First-principles data

r²SCAN+rVV10 predicts that C7H4BrN (P21/c) has an electron density of states mass of 3.5 m_e, an effective density of conduction states at 300 K of 1.7e+20 per cm³, a distance to the next conduction band of 0.00 eV, a hole mass of 15 m_e, a hole density of states mass of 14 m_e and an effective density of valence states at 300 K of 1.3e+21 per cm³.

DFT (r2SCAN) gives triclinic Pr6Si4S17 (P-1) an electron density of states mass of 5.7 m_e, an effective density of conduction states at 300 K of 3.4e+20 per cm³, a distance to the next conduction band of 0.00 eV, a hole mass of 9.0 m_e, a hole density of states mass of 7.8 m_e and an effective density of valence states at 300 K of 5.5e+20 per cm³.

r²SCAN+rVV10 gives monoclinic C14H16O2 (P21) an electron density of states mass of 7.0 m_e, an effective density of conduction states at 300 K of 4.6e+20 per cm³, a distance to the next conduction band of 0.11 eV, a hole mass of 6.6 m_e, a hole density of states mass of 6.9 m_e and an effective density of valence states at 300 K of 4.6e+20 per cm³.

DFT (r2SCAN) predicts that cubic OsTaLiSi (F-43m) has an electron density of states mass of 0.70 m_e, an effective density of conduction states at 300 K of 1.5e+19 per cm³, a distance to the next conduction band of 1.76 eV, a hole mass of 0.53 m_e, a hole density of states mass of 2.1 m_e and an effective density of valence states at 300 K of 7.9e+19 per cm³.

DFT (r2SCAN) predicts that melilite-type ZnSr2Ge2OS6 has an electron density of states mass of 0.30 m_e, an effective density of conduction states at 300 K of 4.2e+18 per cm³, a distance to the next conduction band of 0.37 eV, a hole mass of 2.3 m_e, a hole density of states mass of 5.3 m_e and an effective density of valence states at 300 K of 3e+20 per cm³.

r²SCAN+rVV10 predicts that triclinic AuPbTl2Br6 (P-1) has an electron density of states mass of 3.6 m_e, an effective density of conduction states at 300 K of 1.7e+20 per cm³, a distance to the next conduction band of its spin of 2.10 eV, a hole mass of 0.35 m_e, a hole density of states mass of 1.3 m_e and an effective density of valence states at 300 K of 3.5e+19 per cm³.

DFT (r2SCAN) gives orthorhombic OsUTlO6 (Imma) an electron density of states mass of 8.3 m_e, an effective density of conduction states at 300 K of 6e+20 per cm³, a distance to the next conduction band of its spin of 0.00 eV, a hole mass of 1.1 m_e, a hole density of states mass of 2.8 m_e and an effective density of valence states at 300 K of 1.2e+20 per cm³.

r²SCAN+U predicts that rhombohedral In2ScFeO6 (R3) has an electron density of states mass of 4.9 m_e, an effective density of conduction states at 300 K of 2.7e+20 per cm³, a distance to the next conduction band of its spin of 0.01 eV, a hole mass of 5.9 m_e, a hole density of states mass of 7.5 m_e and an effective density of valence states at 300 K of 5.1e+20 per cm³.

DFT (r2SCAN) predicts that monoclinic Na2HgS2O8 (C2/c) has an electron density of states mass of 0.71 m_e, an effective density of conduction states at 300 K of 1.5e+19 per cm³, a distance to the next conduction band of 0.76 eV, a hole mass of 2.2 m_e, a hole density of states mass of 3.6 m_e and an effective density of valence states at 300 K of 1.7e+20 per cm³.

r²SCAN+U+rVV10 predicts that cubic MnCaRb2Cl6 (Fm-3m) has an electron density of states mass of 6.3 m_e, an effective density of conduction states at 300 K of 4e+20 per cm³, a distance to the next conduction band of its spin of 0.00 eV, a hole mass of 12 m_e, a hole density of states mass of 17 m_e and an effective density of valence states at 300 K of 1.8e+21 per cm³.

r²SCAN+rVV10 gives K2VSe2S (P-1) an electron density of states mass of 3.0 m_e, an effective density of conduction states at 300 K of 1.3e+20 per cm³, a distance to the next conduction band of 0.37 eV, a hole mass of 6.9 m_e, a hole density of states mass of 8.6 m_e and an effective density of valence states at 300 K of 6.3e+20 per cm³.

r²SCAN+rVV10 gives orthorhombic MnYCsTe3 (Cmcm) an electron density of states mass of 4.8 m_e, an effective density of conduction states at 300 K of 2.6e+20 per cm³, a distance to the next conduction band of its spin of 0.01 eV, a hole mass of 0.84 m_e, a hole density of states mass of 1.2 m_e and an effective density of valence states at 300 K of 3.2e+19 per cm³.

r²SCAN+rVV10 predicts that monoclinic C14H15NO2S2 (P21) has an electron density of states mass of 14 m_e, an effective density of conduction states at 300 K of 1.4e+21 per cm³, a distance to the next conduction band of 0.00 eV, a hole mass of 20 m_e, a hole density of states mass of 11 m_e and an effective density of valence states at 300 K of 9e+20 per cm³.

DFT (r2SCAN) gives monoclinic InBi2O4F (C2/m) an electron density of states mass of 0.89 m_e, an effective density of conduction states at 300 K of 2.1e+19 per cm³, a distance to the next conduction band of 0.94 eV, a hole mass of 1.7 m_e, a hole density of states mass of 3.0 m_e and an effective density of valence states at 300 K of 1.3e+20 per cm³.

r²SCAN+U gives monoclinic VBaLiF6 (C2) an electron density of states mass of 32 m_e, an effective density of conduction states at 300 K of 4.5e+21 per cm³, a distance to the next conduction band of its spin of 1.97 eV, a distance to the conduction bottom of the other spin of 1.25 eV, a hole density of states mass of 28 m_e and an effective density of valence states at 300 K of 3.8e+21 per cm³.

DFT (r2SCAN) predicts that Ba2NpF8 (C2/m) has an electron density of states mass of 25 m_e, an effective density of conduction states at 300 K of 3.1e+21 per cm³, a distance to the next conduction band of its spin of 0.14 eV, a distance to the conduction bottom of the other spin of 0.87 eV, a hole mass of 48 m_e and a hole density of states mass of 18 m_e.

r²SCAN+U+rVV10 predicts that orthorhombic NiAg2I4 (Fmm2) has an electron density of states mass of 15 m_e, an effective density of conduction states at 300 K of 1.5e+21 per cm³, a distance to the next conduction band of its spin of 0.01 eV, a hole mass of 0.64 m_e, a hole density of states mass of 0.79 m_e and an effective density of valence states at 300 K of 1.8e+19 per cm³.

r²SCAN+rVV10 gives triclinic C7H7Cl2NO2S (P-1) an electron density of states mass of 2.4 m_e, an effective density of conduction states at 300 K of 9.5e+19 per cm³, a distance to the next conduction band of 0.09 eV, a hole mass of 8.9 m_e, a hole density of states mass of 9.3 m_e and an effective density of valence states at 300 K of 7.1e+20 per cm³.

DFT (r2SCAN) predicts that Y5Pa2O12 (C2/m) has an electron density of states mass of 13 m_e, an effective density of conduction states at 300 K of 1.1e+21 per cm³, a distance to the next conduction band of its spin of 0.00 eV, a distance to the conduction bottom of the other spin of 0.05 eV, a hole mass of 11 m_e and a hole density of states mass of 8.8 m_e.

DFT (r2SCAN) predicts that monoclinic CaSeO3 (P21/m) has an electron density of states mass of 3.5 m_e, an effective density of conduction states at 300 K of 1.6e+20 per cm³, a distance to the next conduction band of 0.72 eV, a hole mass of 1.8 m_e, a hole density of states mass of 7.1 m_e and an effective density of valence states at 300 K of 4.7e+20 per cm³.

r²SCAN+rVV10 predicts that monoclinic InAgTeSe (Cc) has an electron density of states mass of 0.067 m_e, an effective density of conduction states at 300 K of 4.3e+17 per cm³, a distance to the next conduction band of 1.89 eV, a hole mass of 0.48 m_e, a hole density of states mass of 0.56 m_e and an effective density of valence states at 300 K of 1e+19 per cm³.

r²SCAN+rVV10 predicts that orthorhombic PbBaSe2 (Pmm2) has an electron density of states mass of 0.35 m_e, an effective density of conduction states at 300 K of 5.3e+18 per cm³, a distance to the next conduction band of 0.37 eV, a hole mass of 0.45 m_e, a hole density of states mass of 0.53 m_e and an effective density of valence states at 300 K of 9.6e+18 per cm³.

DFT (r2SCAN) gives orthorhombic AuYCaSe3 (Cmcm) an electron density of states mass of 0.49 m_e, an effective density of conduction states at 300 K of 8.5e+18 per cm³, a distance to the next conduction band of 0.13 eV, a hole mass of 0.80 m_e, a hole density of states mass of 1.1 m_e and an effective density of valence states at 300 K of 2.9e+19 per cm³.

r²SCAN+U predicts that NaAgMoCl6 (P-31c) has an electron density of states mass of 2.0 m_e, an effective density of conduction states at 300 K of 7.3e+19 per cm³, a distance to the next conduction band of its spin of 0.00 eV, a distance to the conduction bottom of the other spin of 1.32 eV, a hole mass of 2.3 m_e and a hole density of states mass of 4.3 m_e.

r²SCAN+rVV10 predicts that rhombohedral AgCl3 (R-3m) has an electron density of states mass of 0.65 m_e, an effective density of conduction states at 300 K of 1.3e+19 per cm³, a distance to the next conduction band of 3.80 eV, a hole mass of 1.4 m_e, a hole density of states mass of 3.1 m_e and an effective density of valence states at 300 K of 1.4e+20 per cm³.

DFT (r2SCAN) predicts that triclinic Ga3O3N (P1) has an electron density of states mass of 0.27 m_e, an effective density of conduction states at 300 K of 3.5e+18 per cm³, a distance to the next conduction band of 2.66 eV, a hole mass of 19 m_e, a hole density of states mass of 14 m_e and an effective density of valence states at 300 K of 1.3e+21 per cm³.

DFT (r2SCAN) gives NaLi2PdCl6 (P1) an electron density of states mass of 7.4 m_e, an effective density of conduction states at 300 K of 5e+20 per cm³, a distance to the conduction bottom of the other spin of 0.14 eV, a hole mass of 8.9 m_e, a hole density of states mass of 5.9 m_e and an effective density of valence states at 300 K of 3.6e+20 per cm³.

r²SCAN+rVV10 predicts that C5H2F4N2 (P21/c) has an electron density of states mass of 7.2 m_e, an effective density of conduction states at 300 K of 4.9e+20 per cm³, a distance to the next conduction band of 0.00 eV, a hole mass of 19 m_e, a hole density of states mass of 20 m_e and an effective density of valence states at 300 K of 2.3e+21 per cm³.

DFT (r2SCAN) gives orthorhombic TaLu3O7 (C2221) an electron density of states mass of 1.9 m_e, an effective density of conduction states at 300 K of 6.4e+19 per cm³, a distance to the next conduction band of 0.08 eV, a hole mass of 1.9 m_e, a hole density of states mass of 2.0 m_e and an effective density of valence states at 300 K of 7.2e+19 per cm³.

DFT (r2SCAN) gives orthorhombic ScNa2SbS4 (Imma) an electron density of states mass of 1.7 m_e, an effective density of conduction states at 300 K of 5.5e+19 per cm³, a distance to the next conduction band of 0.05 eV, a hole mass of 0.59 m_e, a hole density of states mass of 0.66 m_e and an effective density of valence states at 300 K of 1.3e+19 per cm³.

r²SCAN+rVV10 gives monoclinic YLa2K3Se6 (C2/m) an electron density of states mass of 1.5 m_e, an effective density of conduction states at 300 K of 4.4e+19 per cm³, a distance to the next conduction band of 0.24 eV, a hole mass of 1.0 m_e, a hole density of states mass of 1.8 m_e and an effective density of valence states at 300 K of 5.9e+19 per cm³.

r²SCAN+rVV10 gives CsGeAsCl6 (P312) an electron density of states mass of 1.2 m_e, an effective density of conduction states at 300 K of 3.1e+19 per cm³, a distance to the next conduction band of 0.29 eV, a hole mass of 26 m_e, a hole density of states mass of 24 m_e and an effective density of valence states at 300 K of 2.9e+21 per cm³.